Computed values

| Compound | Space group | Functional | Remark | Result |
|---|---|---|---|---|
| cubic antiperovskite BrK₃O | - | r²SCAN | - | hole eff. mass (directional harmonic avg.) 1.360 m_0 |
| Rb2AsPS4 | P1 | r²SCAN | doubtful | hole eff. mass (directional harmonic avg.) 2.095 m_0 |
| Li₂SrTe₂ | I4/mmm | revTPSS | doubtful | hole eff. mass (directional harmonic avg.) 0.577 m_0 |
| Ag₂Ga₂S₃Te | C2 | EV93 | - | hole eff. mass (directional harmonic avg.) 0.440 m_0 |
| Ac₄N₂Te₃ | C2/m | TASK | - | hole eff. mass (directional harmonic avg.) 1.238 m_0 |
| Mg₃PbSe₄ | I4̄2m | PBEsol | doubtful: two programs disagree under PBEsol | hole eff. mass (directional harmonic avg.) 0.789 m_0 |
| S₅Sn₄Sr | Immm | vdW-DF2 | - | hole eff. mass (directional harmonic avg.) 0.198 m_0 |
| Al₂AsBP₂ | P3m1 | PBEsol | - | hole eff. mass (directional harmonic avg.) 0.304 m_0; G_Hill 51.18 GPa; polycrystalline Young's modulus (Hill) 129.6 GPa; elastic stiffness coefficient c11 153.3 GPa; elastic stiffness coefficient c12 52.67 GPa |
| Li3BrICl | Cc | r²SCAN | doubtful | hole eff. mass (directional harmonic avg.) 1.890 m_0 |
| AuCs₂I | Fm3̄m | rSCAN | - | hole eff. mass (directional harmonic avg.) 1.159 m_0 |
| F₆In₂Zr | C2/m | r2SCAN+SOC | - | hole eff. mass (directional harmonic avg.) 0.950 m_0 |
| AlNbO₄ | P2/c | PBEsol | doubtful | hole eff. mass (directional harmonic avg.) 2.079 m_0 |
| AgAlGeSe₄ | I4̄ | LDA | - | hole eff. mass (directional harmonic avg.) 0.271 m_0 |
| HgPb₆STe₆ | R3m | r2SCAN-L | - | hole eff. mass (directional harmonic avg.) 0.434 m_0 |
| AgIn₂LiSe₄ | I4̄ | PBEsol | - | hole eff. mass (directional harmonic avg.) 0.377 m_0; G_Hill 13.63 GPa; polycrystalline Young's modulus (Hill) 36.83 GPa; elastic stiffness coefficient c11 51.19 GPa; elastic stiffness coefficient c12 35.12 GPa; elastic stiffness coefficient c13 36.35 GPa |
| Ba2CaF6 | Immm | MS0 | doubtful | hole eff. mass (directional harmonic avg.) 4.565 m_0 |
| AgSe₂Y | Pmm2 | MS0 | - | hole eff. mass (directional harmonic avg.) 0.474 m_0 |
| O₆V₂Zn | Amm2 | SOGGA | doubtful | hole eff. mass (directional harmonic avg.) 1.657 m_0 |
| GeHfO3 | R3m | TASK | - | hole eff. mass (directional harmonic avg.) 1.697 m_0 |
| Br₂Cl₂K₂O₂Os | Fmmm | LDA | doubtful | hole eff. mass (directional harmonic avg.) 1.673 m_0 |
| Ca₄GeSe₅ | I4 | LDA | - | hole eff. mass (directional harmonic avg.) 0.450 m_0 |
| AlN₆Sc₅ | P2/m | optPBE-vdW | doubtful: the gap is so narrow that the bands may be inverted | hole eff. mass (directional harmonic avg.) 0.362 m_0 |
| BeBr₂Cl₂Cu₂ | Fmm2 | LDA | - | hole eff. mass (directional harmonic avg.) 1.300 m_0 |
| CdI₄Zn | P222₁ | optB88-vdW | - | hole eff. mass (directional harmonic avg.) 0.685 m_0 |